monoclinic CuY<sub>4</sub>O<sub>7</sub> (No. 12); r²SCAN; formation energy -3.30 eV/atom
trigonal Hf<sub>3</sub>TeS<sub>5</sub> (No. 157); r²SCAN+D3(BJ); formation energy -1.73 eV/atom
CrRhGa (P3m1); GGA-PBEsol (remark: doubtful); formation energy -0.30 eV/atom
orthorhombic V<sub>2</sub>NbGe (No. 40); r²SCAN+D3(BJ); formation energy -0.34 eV/atom
LuFeGe2 (Cmcm); HSE; formation energy -0.06 eV/atom
HgSnGePAs (Pm); r²SCAN+rVV10; formation energy 0.00 eV/atom
tetragonal Al<sub>3</sub>Ni<sub>2</sub>Pt (No. 123); GGA-PBEsol; formation energy -0.76 eV/atom
tetragonal Bi<sub>2</sub>Ni<sub>2</sub>CeLa (No. 115); PET-OMat-S (machine-learned potential); formation energy -0.64 eV/atom
orthorhombic Ag<sub>4</sub>RbFr<sub>3</sub> (No. 47); GGA-PBEsol; formation energy 0.25 eV/atom
trigonal Ga<sub>2</sub>In<sub>2</sub>NSb<sub>3</sub> (No. 156); PET-OMat-S (machine-learned potential); formation energy 0.23 eV/atom
monoclinic Bi<sub>3</sub>SbSe<sub>2</sub>Te<sub>4</sub> (No. 6); BEEF-vdW; formation energy -0.28 eV/atom
tetragonal Sn<sub>2</sub>PbBeAs<sub>4</sub> (No. 82); PET-MAD-S 1.6 (machine-learned potential); formation energy -0.02 eV/atom